C7H18Br2N4OPdS [#2]; r²SCAN+rVV10; carbon 2p occupation number per atom: 3.0; occupied C 2p band center relative to the valence band maximum: -5.41 eV; oxygen 2p occupation number per atom: 4.9; occupied O 2p band center relative to the valence band maximum: -2.97 eV; sulfur 3p occupation number per atom: 2.7; occupied S 3p band center relative to the valence band maximum: -4.58 eV
Ti2RhPt6 [#12]; r2SCAN meta-GGA; titanium 3d density of states at the Fermi energy per eV per titanium atom: 0.75; rhodium 4d density of states at the Fermi energy per eV per rhodium atom: 0.86; platinum 5d density of states at the Fermi energy per eV per platinum atom: 0.52
La8CoGa3 [#186]; r2SCAN meta-GGA; average Bader volume of La: 27.1 Å³; average Bader volume of Co: 25.7 Å³; average Bader volume of Ga: 34.6 Å³
Sc2ZrRu5B2 [#127]; r2SCAN meta-GGA; imaginary part of the dielectric constant due to interband transitions at 0.5 eV: 128; imaginary part of the dielectric constant due to interband transitions at 0.75 eV: 58; imaginary part of the dielectric constant due to interband transitions at 1 eV: 34; imaginary part of the dielectric constant due to interband transitions at 1.25 eV: 23; imaginary part of the dielectric constant due to interband transitions at 1.5 eV: 15; imaginary part of the dielectric constant due to interband transitions at 2 eV: 14
Y2O2Se [#164]; r²SCAN+SOC; magnitude of the valence-band spin splitting: 0.00 meV; spin-splitting coefficient α_VB: 0.00 eV Å; conduction-band spin splitting: 0.00 meV; conduction-band spin-splitting coefficient α: 0.00 eV Å
Zr6GaSb2 [P-62m]; r2SCAN meta-GGA; 400–700 nm absorption cross section per volume of a sphere in water in the small-particle limit: 15 μm²/μm³; 700–1350 nm absorption cross section per volume of a sphere in water in the small-particle limit: 3.9 μm²/μm³
Na2LiAs [#194]; HSE06 hybrid DFT; calculated E_g (direct): 1.14 eV; calculated E_g (with SOC): 1.07 eV
Ba2SrReO6 [#148]; r2SCAN meta-GGA; EFG V_zz (Ba): 2.86 ×10²¹ V/m²; barium electric field gradient (EFG) asymmetry parameter: 0.09; magnitude of e²qQ/h at the Ba site: 16.3 MHz; highest ν_NQR(Ba): 8.16 MHz; EFG V_zz (Sr): 2.66 ×10²¹ V/m²; strontium electric field gradient (EFG) asymmetry parameter: 0.03
BaCaGe2 [Pnma]; r2SCAN meta-GGA; average volume per atom: 29.2 Å³ per atom
Y4S3 [#166]; r²SCAN+rVV10; yttrium 4d density of states at the Fermi energy per eV per yttrium atom: 0.54; sulfur 3p density of states at the Fermi energy per eV per sulfur atom: 0.045
AgZn3Al4 [#12]; r2SCAN meta-GGA; EFG V_zz (Ag): 3.19 ×10²¹ V/m²; silver electric field gradient (EFG) asymmetry parameter: 0.07
Ba3Al10TiO20 [C2/m]; r²SCAN shifted to the HSE06 gap; index of refraction along b at a wavelength of 589 nm: 1.73; refractive index n at 3° from [100] (λ = 589 nm): 1.73; refractive index at 589 nm for light polarized nearly perpendicular to the ab plane: 1.78
CsMnS2 [#12]; r²SCAN+rVV10 shifted to the HSE06 gap; calculated optical absorption onset relative to E_g: 0.27 eV; direct absorption onset at α = 10 μm⁻¹: 3.04 eV; 589 nm absorption coefficient due to k-conserving transitions: 2.2 per μm; ideal solar conversion efficiency of a 0.5 micron thick PV cell without phonon-assisted absorption: 24.4 %
SrMn(CO3)2 [#148]; HSE06 hybrid DFT; size of the largest magnetic moment inside any manganese atomic sphere: 4.30 μB
BaCe(PO4)2 [#15]; r2SCAN meta-GGA; EFG V_zz (P): -0.67 ×10²¹ V/m²; phosphorus electric field gradient (EFG) asymmetry parameter: 0.81
CrRhPt2 [#119]; r2SCAN meta-GGA; ρλ product along the least favorable axis: 13.1 ×10⁻¹⁶ Ω m²
RaCl4 [#12]; HSE06 hybrid DFT; calculated E_g (direct): 3.90 eV; calculated E_g (with SOC): 3.79 eV; calculated direct gap E_g,dir with spin-orbit coupling included: 3.90 eV
Tl2Cr3Se6 [#12]; r2SCAN meta-GGA; minimum Cr–Se interatomic distance: 2.52 Å; minimum Tl–Se interatomic distance: 3.19 Å
AgAuIn2 [#38]; r2SCAN meta-GGA; silver 4d density of states at the Fermi energy per eV per silver atom: 0.044; gold 5d density of states at the Fermi energy per eV per gold atom: 0.068; indium 5s density of states at the Fermi energy per eV per indium atom: 0.11; indium 5p density of states at the Fermi energy per eV per indium atom: 0.34
YAgAu2Ga2 [#164]; r2SCAN meta-GGA; average partial charge on yttrium by Bader partitioning: 1.81 e; average partial charge on silver by Bader partitioning: -0.02 e; average partial charge on gold by Bader partitioning: -1.19 e; average partial charge on gallium by Bader partitioning: 0.29 e
CoPtSn4 [#166]; r2SCAN meta-GGA; EFG V_zz (Co): -0.50 ×10²¹ V/m²; cobalt electric field gradient (EFG) asymmetry parameter: 0.00; magnitude of e²qQ/h at the Co site: 5.11 MHz; highest ν_NQR(Co): 1.10 MHz
Sr2V2O7 [#2]; r2SCAN meta-GGA; elastic shear modulus: 36.9 GPa; elastic modulus (E): 95.2 GPa; transverse contraction ratio: 0.29; mass density: 4.10 g/cm^3; K: 73.7 GPa; A_U: 0.86
K2CeBiSe4 [#10]; r²SCAN+rVV10; calculated E_g (direct): 0.72 eV
CaYTi2O6 [Pc]; HSE06 hybrid DFT; calculated E_gap: 1.23 eV